formula  case  theory  remark  band center of the lowest minority-spin Re d-derived CB state above the valence-band maximum [eV]  bottom of the lowest-lying minority-spin rhenium d band in the conduction band above the valence-band edge [eV]  top of the lowest spin-minority Re d-derived band in the CB, measured from the VBM [eV]  occupancy of the lowest Re d level in the conduction band, minority spin [%]  PDOS weight on Re of the lowest minority-spin Re-d conduction-band level [%]
monoclinic β-Ga2O3 (C2/m) with 8.33% of the Ga atoms replaced by Re (3.2×10²¹ cm⁻³)  periodic array of neutral dopants, site beside 6 O, at the undoped r2SCAN lattice, no spin-orbit coupling  r2SCAN  not checked against measurements; dopant states pin the Fermi level, so the carrier count is an estimate  3.77  3.43  3.89  88  81